DFT results

r2SCAN shifted to the HSE06 gap predicts that CaCuMg30O32 in P4/mmm, no. 123 has a direct absorption edge (α = 1 μm⁻¹) of 4.57 eV, a calculated E_onset − Eg of 0.87 eV, a direct absorption edge (α = 10 μm⁻¹) of 4.62 eV, an absorption coefficient at 589 nm from direct transitions of 0.00 per μm and an ideal solar cell efficiency η (thickness L = 0.5 μm, direct absorption) of 0.0 %.
r2SCAN+U predicts that KFe(NO3)(PO4) in P-1 has a potassium electric field gradient (Vzz) of 1.45 ×10²¹ V/m², a K quadrupolar asymmetry parameter ηQ of 0.92, an unsigned quadrupole coupling constant (QCC) of K of 2.12 MHz, a highest K NQR frequency of 1.20 MHz, an iron electric field gradient (Vzz) of -5.21 ×10²¹ V/m² and a Fe quadrupolar asymmetry parameter ηQ of 0.87.
r2SCAN meta-GGA predicts that ruthenium diboride in Pmmn, no. 59 has a density of states at the Fermi level of 0.18 per eV per atom.
r2SCAN meta-GGA gives YIr2PdB in P4/mmm a compression modulus of 206 GPa.
r2SCAN+rVV10 shifted to the HSE06 gap gives Bi2Ge3Te6 in R-3m, no. 166 a refractive index extrapolated to infinite wavelength of 6.07, a high-frequency dielectric constant of 36.8, a real part of the complex refractive index at 589 nm of 5.59, a birefringence in the long-wavelength limit of 0.230, a double refraction for 589 nm light of 0.361 and a direct absorption edge (α = 1 μm⁻¹) of 0.98 eV.
r2SCAN+rVV10 gives Sr7Br2Cl12 in P-6 an average volume per atom of 26.4 Å³/atom.
r2SCAN+rVV10 predicts that Cu5PuBr12 in C2/m has an unsigned on-site spin magnetic moment (Pu, w/ SOC) of 4.33 Bohr magnetons and a total spin magnetic moment with spin-orbit coupling of 2.87 μB per formula unit.
r2SCAN meta-GGA gives CaCu2GeS4 in I-42m a G-modulus of 16.6 GPa, a Young's modulus of 45.8 GPa, a Poisson coefficient of 0.38, a D_calc of 3.74 g/cc, a bulk modulus B of 57.3 GPa and a universal anisotropy index A^U of 1.7.